DFT results

| formula | symmetry | case | theory | remark | substitutional energy [eV] |
|---|---|---|---|---|---|
| kesterite Cu2ZnSnSe4 | I-4 | Ru substituting for Sn, 1 in 4 | OFR2 | doubtful: it includes the strain energy of another functional's geometry | 1.5 |